Simulation summary

According to r2SCAN+DMFT at 600 K with no U on the anions and a fixed double counting, NiSb2 [Pnnm, #58] (double counting: fixed, kelvin: 600, wavelength: 633) has an E_g from paramagnetic DMFT optics of 0.0 eV, a R(633 nm) from DMFT of 64 %, a DMFT-calculated linear absorption coefficient for 633 nm light of 87.3 per μm, a ratio of DMFT to DFT optical spectral weight up to 0.5 eV of 107 %, a solar absorptivity of the planar metal surface from dynamical mean-field theory of 36 % and a DMFT-calculated visible light transmission (VLT) through a 10 nm metal layer of 14 %. At the r2SCAN+DMFT at 600 K with no U on the anions and a fixed double counting level, GeMn3N8ReZn3 [R3m, #160] (double counting: fixed, bands: r2scan, kelvin: 600, wavelength: 5000) shows an E_g from paramagnetic DMFT optics of 0.0 eV, a R(5000 nm) from DMFT of 52 %, a DMFT-calculated linear absorption coefficient for 5000 nm light of 7.4 per μm, a ratio of DMFT to DFT optical spectral weight up to 0.5 eV of 25 %, a DMFT solar absorptance of a flat surface of 69 % and a DMFT-calculated visible light transmission (VLT) through a 10 nm metal layer of 53 %. According to r2SCAN+DMFT at 600 K with a fixed double counting, L12 Fe3Pd [Pm-3m, #221] (double counting: fixed, bands: r2scan, kelvin: 600, wavelength: 5000) has an E_g from paramagnetic DMFT optics of 0.0 eV, a R(5000 nm) from DMFT of 87 %, a DMFT-calculated linear absorption coefficient for 5000 nm light of 34.9 per μm, a ratio of DMFT to DFT optical spectral weight up to 0.5 eV of 52 %, a DMFT solar absorptance of a flat surface of 30 % and a DMFT-calculated visible light transmission (VLT) through a 10 nm metal layer of 21 %. At the r2SCAN+DMFT at 600 K with a fixed double counting level, AlCo4Ge3Ta4 [P-43m, #215] (double counting: fixed, bands: r2scan, kelvin: 600, wavelength: 5000) shows an E_g from paramagnetic DMFT optics of 0.0 eV, a R(5000 nm) from DMFT of 84 %, a DMFT-calculated linear absorption coefficient for 5000 nm light of 20.5 per μm, a ratio of DMFT to DFT optical spectral weight up to 0.5 eV of 94 %, a DMFT solar absorptance of a flat surface of 54 % and a DMFT-calculated visible light transmission (VLT) through a 10 nm metal layer of 19 %. According to r2SCAN+DMFT at 600 K with no U on the anions and a fixed double counting, VWO4 [P-1] (double counting: fixed, bands: r2scan, kelvin: 600, wavelength: 633) (remark: as a metal, which may be false) has an E_g from paramagnetic DMFT optics of 0.0 eV and a DMFT-calculated visible light transmission (VLT) through a 10 nm metal layer of 73 %. According to r2SCAN+DMFT at 600 K with a fixed double counting, IrOsRe6 [P-6m2, #187] (double counting: fixed, kelvin: 600, wavelength: 633) has an E_g from paramagnetic DMFT optics of 0.0 eV, a R(633 nm) from DMFT of 53 %, a DMFT-calculated linear absorption coefficient for 633 nm light of 59.0 per μm, a ratio of DMFT to DFT optical spectral weight up to 0.5 eV of 96 %, a solar absorptivity of the planar metal surface from dynamical mean-field theory of 37 % and a DMFT-calculated visible light transmission (VLT) through a 10 nm metal layer of 18 %. According to r2SCAN+DMFT at 600 K with no U on the anions, Ti3N3F2 [I4/mmm] (double counting: following, bands: r2scan, kelvin: 600, wavelength: 633) has an E_g from paramagnetic DMFT optics of 0.0 eV, a R(633 nm) from DMFT of 18 %, a DMFT-calculated linear absorption coefficient for 633 nm light of 13.5 per μm, a ratio of DMFT to DFT optical spectral weight up to 0.5 eV of 92 %, a solar absorptivity of the planar metal surface from dynamical mean-field theory of 70 % and a DMFT-calculated visible light transmission (VLT) through a 10 nm layer of 69 %. At the r2SCAN+DMFT at 600 K with no U on the anions level, Mn2NTe [P4/nmm] (double counting: following, bands: r2scan, kelvin: 600, wavelength: 5000) shows an E_g from paramagnetic DMFT optics of 0.0 eV, a R(5000 nm) from DMFT of 68 %, a DMFT-calculated linear absorption coefficient for 5000 nm light of 14.0 per μm, a ratio of DMFT to DFT optical spectral weight up to 0.5 eV of 50 %, a solar absorptivity of the planar metal surface from dynamical mean-field theory of 65 % and a DMFT-calculated visible light transmission (VLT) through a 10 nm metal layer of 53 %. At the r2SCAN+DMFT at 600 K with no U on the anions level, O8TaTi3 [P-4m2, #115] (double counting: following, bands: r2scan, kelvin: 600, wavelength: 633) shows an E_g from paramagnetic DMFT optics of 0.0 eV, a R(633 nm) from DMFT of 8 %, a DMFT-calculated linear absorption coefficient for 633 nm light of 5.3 per μm, a ratio of DMFT to DFT optical spectral weight up to 0.5 eV of 90 %, a solar absorptivity of the planar metal surface from dynamical mean-field theory of 79 % and a DMFT-calculated visible light transmission (VLT) through a 10 nm layer of 92 %. At the r2SCAN+DMFT at 600 K with no U on the anions level, Ni5O6 [R-3m, #166] (double counting: following, bands: r2scan, kelvin: 600, wavelength: 633) shows an E_g from paramagnetic DMFT optics of 2.1 eV, a R(633 nm) from DMFT of 13 %, a DMFT-calculated linear absorption coefficient for 633 nm light of 0.0 per μm, a photon energy at which an insulator's DMFT absorption coefficient reaches 5 μm⁻¹ of 3.0 eV and a DMFT-calculated solar absorptivity of the insulator at a film thickness of 200 nm of 9 %. At the r2SCAN+DMFT at 600 K with a fixed double counting level, Dy3Fe2B10 [P2/m] (double counting: fixed, bands: r2scan, kelvin: 600, wavelength: 5000) (remark: 4f levels left out) shows an E_g from paramagnetic DMFT optics of 0.0 eV, a R(5000 nm) from DMFT of 84 %, a DMFT-calculated linear absorption coefficient for 5000 nm light of 25.5 per μm, a ratio of DMFT to DFT optical spectral weight up to 0.5 eV of 96 %, a DMFT solar absorptance of a flat surface of 52 % and a DMFT-calculated visible light transmission (VLT) through a 10 nm metal layer of 29 %. At the r2SCAN+DMFT at 600 K with no U on the anions level, perovskite MnO3V [Pnma, #62] (double counting: following, bands: r2scan, kelvin: 600, wavelength: 5000) shows an E_g from paramagnetic DMFT optics of 0.0 eV, a R(5000 nm) from DMFT of 87 %, a DMFT-calculated linear absorption coefficient for 5000 nm light of 23.2 per μm, a ratio of DMFT to DFT optical spectral weight up to 0.5 eV of 44 %, a DMFT solar absorptance of a flat surface of 75 % and a DMFT-calculated visible light transmission (VLT) through a 10 nm metal layer of 74 %.